Simulation summary

crystal & symmetry & case & method & remark & total spin moment per cell [μ_B] & maximum atom-resolved spin moment [μ_B] \\
\hline
Al4CN2O & I-42m & neutral N vacancy (V_N), 40-atom cell & HSE06 & doubtful & 0.250 & 0.009 \\